Computed values

HISS gives PbMg₄SeTe₄ [I4/mmm] a calculated minimum direct band gap of 1.676 eV and a hole effective mass mh* harmonically averaged over directions of 0.291 mₑ.
DFT-r2SCAN predicts that InGa₃N₄ [Amm2] has a mean atomic volume of 12.4 Å3/atom.